| Formula | Space group | Case | Functional | Result | expt. |
|---|---|---|---|---|---|
| BaAu$_2$Se$_2$ | No. 12 | - | DFT-r2SCAN | mean atomic volume 28 A^3/atom | - |
| LiCoPO$_4$ | No. 9 | - | r2SCAN+U | average voltage for complete lithium deintercalation 4.60 V | - |
| SrCrHO$_2$ | No. 123 | - | r2SCAN+U+rVV10 | formation energy from the elements -2.1 eV/atom | - |
| Ca3Sc2C7 | I4/mmm | - | DFT-r2SCAN | calculated bandgap energy 0.2 eV | - |
| Ca$_2$ZrAu$_3$Sn$_3$ | No. 44 | - | DFT-r2SCAN | mean atomic volume 25 A^3/atom | - |
| Y$_2$(OH)$_3$F$_3$ | No. 174 | - | DFT-r2SCAN | electronic contribution to the dielectric constant from r2SCAN 2.76 | - |
| MnGeO$_3$ | No. 62 | - | DFT-r2SCAN | calculated density 6.05 g/cm³; signed distance to the hull of all other phases (positive above) 76 meV atom⁻¹; cohesive energy of the solid 4.94 eV/atom | MnGeO3 (orthopyroxene, Pbca): density = 4.777 g/cm³ (calculated from lattice constants, X-ray diffraction) |
| TiPdSi | Pnma | - | DFT-r2SCAN | magnetization M 0.0 μB/atom | - |
| K$_2$CuAuBr$_6$ | No. 14 | - | DFT-HSE06 | calculated direct gap E$_g$^dir 0.88 eV | - |
| AcAlGe | No. 187 | - | DFT-r2SCAN | formation energy from the elements -0.7 eV/atom | - |
| elpasolite-type K$_2$NaGaF$_6$ | No. 225 | - | DFT-HSE06 | calculated bandgap energy 8.5 eV | - |
| PbHgF$_6$ | No. 148 | - | DFT-HSE06 | calculated bandgap energy 3.1 eV | - |
| La3NiO6 | P2/m | - | r2SCAN+U | mean atomic volume 15 A^3/atom | - |
| Be4SiN4 | P-43m | - | DFT-PBE | calculated direct gap E$_g$^dir 3.20 eV | - |
| Mg$_2$SiS$_4$ | No. 121 | - | DFT-HSE06 | magnetization M 0.0 μB/atom | - |
| RbNaPb$_2$Se$_3$ | No. 2 | - | r2SCAN+rVV10 | mean atomic volume 32 A^3/atom | - |
| Cs2MnFeCl6 | P-3m1 | - | r2SCAN+rVV10 | calculated density 3.65 g/cm³; signed distance to the hull of all other phases (positive above) -7 meV atom⁻¹; cohesive energy of the solid 3.66 eV/atom | - |
| BaAu2GeSe4 | I222 | - | r2SCAN+rVV10 | calculated density 6.94 g/cm³; signed distance to the hull of all other phases (positive above) 13 meV atom⁻¹; cohesive energy of the solid 3.86 eV/atom | - |
| Li$_4$SnS$_4$ | No. 121 | - | DFT-r2SCAN | formation energy from the elements -1.2 eV/atom | - |
| NaTaSe$_2$ | No. 187 | - | DFT-r2SCAN | formation energy from the elements -1.1 eV/atom | - |
| ZnSiO3 | Cc | no spin | DFT-r2SCAN | calculated bandgap energy 4.3 eV | - |
| Li$_7$GaSi$_2$ | No. 160 | - | DFT-r2SCAN | calculated bandgap energy 0.0 eV | - |
| Pt | Fm-3m | - | DFT-r2SCAN | magnetization M 0.0 μB/atom | - |
| Fr2CsYBr6 | I4/m | - | r2SCAN+rVV10 | magnetization M 0.0 μB/atom | - |